amorphous InGaZnO4 of low density (5.24 g/cm³), H atom (neighbours Zn at 1.61 Å (which has 3 O); nearest O at 2.89 and 2.90 Å) at an O vacancy holding two H (charge 0; as two H on metals; the missing O was bonded to 2 Ga and 2 Zn; nearest metals Ga at 1.8 Å, Zn at 2.1 Å, Ga at 2.7 Å, Zn at 2.7 Å and Zn at 3.6 Å) | LAK on r²SCAN geometries (remark: such values missed their lab check, which had only other elements; a learned potential made the glass; includes a lasting rearrangement of the glass) | quadrupole coupling C_Q of ²H 0.062 MHz | field-gradient asymmetry η 0.06